First-principles data

| crystal | symmetry | system | functional | remark | result |
|---|---|---|---|---|---|
| Au₄Ag₅InSn₂ | #156 | neutral point defect Sn_In, cell size N_atoms = 48 | r²SCAN | - | mean outward relaxation of the nearest neighbours around the defect 0.020 angstrom; greatest distance moved by any host atom 0.045 angstrom |
| CsH₂N | #11 | (010) facet, 10.4-Å-thick slab | r²SCAN | - | CBM depth below vacuum 0.79 eV |
| Ti₁₀B₅CSi₄ | #6 | - | GGA-PBEsol | - | density of states within about 0.4 eV of the Fermi energy 0.489 states/eV per atom; energy relative to the composition-weighted average of Ti₅C₃Si₂ and Ti₅B₃Si₂ in their R3̄m forms 0.255 meV per atom |
| Hf8CN5 | Cm | neutral O interstitial, 28-atom cell | HSE06 | - | density of states within about 0.4 eV of the Fermi energy 0.334 states/eV per atom |
| Mg2ScSbO6 | R3 | neutral Sc interstitial, 40-atom cell, from the pure elements | SCAN | doubtful: it includes the strain energy of another functional's geometry | energy of formation 0.86 eV |
| CaZrFe4Si4 | P4/mmm | Al substituting for Si (5-fold site), 1 in 16 | GGA-PBEsol | doubtful: the cells may be in different spin or electronic states, so their differences needn't come from the stated change | a 3.827 angstrom; unit-cell edge length c 9.695 angstrom; per-atom volume change ΔV/V_0 0.710 % |
| Ga₅PAs₄ | #119 | - | GGA-PBEsol | - | mean atomic volume 22.1 Å^3/atom |
| UPO₄Cl | #63 | - | GGA-PBEsol | - | bulk modulus K 116 GPa |